Simulation summary

DFT-PBEsol gives a 2D sheet of ordered SnSe1.5Te0.5 (remark: doubtful) a workfunction of 5.33 eV. PBE+D3(BJ) predicts that TiReSe4 (P-6m2) (at 1 GPa) has a theoretical bandgap of 0.00 eV. DFT-r2SCAN predicts that Y2CrNiO6 (P21/c) has a largest atomic spin magnetic moment of 2.540 Bohr magnetons. DFT-PBE predicts that trigonal Fe4NbZr (P-3m1) has a largest atomic spin magnetic moment of 1.770 Bohr magnetons.